Simulation summary

At the HLE17 level, post-perovskite calcium stannate shows a calculated minimum direct band gap of 3.089 eV.

According to HSE06, LiLu₂TaO₆ (P2₁/c) (keeping the LiLa₂TaO₆ lattice) has a calculated minimum direct band gap of 5.568 eV.

At the HSE06+D3(BJ) level, PoTeSe₄ (P2/m) (+1.8% shear deformation between [100] and [010]) shows a calculated minimum direct band gap of 0.630 eV.

According to rVV10, ZrSn₂SSe₅ (P3m1) has a calculated minimum direct band gap of 0.720 eV.

According to PBEsol, Sr₃Lu₄O₉ (R32) has a calculated minimum direct band gap of 3.037 eV.

At the HSE06 level, PbHgS₂ (P3m1) shows a calculated minimum direct band gap of 1.285 eV.

At the r²SCAN level, Ca2SSe (R-3m) (+1.5% uniaxial strain along [0001], other dimensions held) shows a calculated minimum direct band gap of 3.357 eV.

At the HSE06 level, ZnPbGeO₄ (Pmc2₁) (remark: doubtful) shows a calculated minimum direct band gap of 0.476 eV.

At the HSE06 level, YLuNbAsO₈ (I-4m2) shows a calculated minimum direct band gap of 5.852 eV.

At the PBEsol level, Ru₂Ge₃ (P-4c2) (under 3 GPa pressure) shows a calculated minimum direct band gap of 0.318 eV. As measured, Ru2Ge3 (high-temperature, P-4c2) at ambient pressure has a band gap of 0.34 eV (thermal gap).

According to HSE06, ScPdP (F-43m) has a calculated minimum direct band gap of 1.468 eV.

According to DSH, ordered Sc₀.₂₅Ga₀.₂₅Al₀.₅N (Pmm2) (+3% (001) biaxial strain) has a calculated minimum direct band gap of 4.486 eV.

At the HSE06+D3(BJ) level, GeBiSe₃ (R-3) (keeping the SiBiSe₃ lattice) shows a calculated minimum direct band gap of 0.744 eV.

At the PBE0-1/3+SOC level, Cd₃Se₂Te (C2) (keeping the Hg₃Se₂Te lattice) shows a calculated minimum direct band gap of 1.685 eV.

At the PBEsol level, RbAg₂H₃ (Immm) shows a calculated minimum direct band gap of 1.092 eV.

According to r²SCAN, WMo₂S₅Te (Cm) has a calculated minimum direct band gap of 1.602 eV.

At the HSE06 level, ordered Sr₀.₅Ca₀.₅ZrO₃ (Imm2) shows a calculated minimum direct band gap of 5.374 eV.

At the rVV10 level, At₂Cl (C2) (keeping the At₂Br lattice) shows a calculated minimum direct band gap of 0.542 eV.

At the M06-2X level, AgLi₂PS₄ (I-42m) shows a calculated minimum direct band gap of 6.247 eV.

At the RS-DDH level, AlB₃N₄ (Cm) (+0.8% [100] uniaxial strain) shows a calculated minimum direct band gap of 4.785 eV.

According to LDA, CsCl-type H₄NF (+4.5% shear deformation between [110] and [001]) has a calculated minimum direct band gap of 7.123 eV.

According to HSE06+D3(BJ), rhombohedral bismuth(III) selenide has a calculated minimum direct band gap of 0.573 eV. Experiment gives it a band gap of 0.27 eV (tetradymite, 298 K).

At the HSE06 level, wolframite-type magnesium tungstate (+1.6% biaxial strain in (001), no Poisson relaxation) shows a calculated minimum direct band gap of 4.890 eV. In the lab, unstrained MgWO4 (wolframite, P2/c) shows a band gap of 4.06 eV (direct, optical absorption).

At the PBEsol+D3 level, MgZn4Se3Te2 (Cm) (+2% biaxial strain in the (001) plane) shows a calculated minimum direct band gap of 1.270 eV.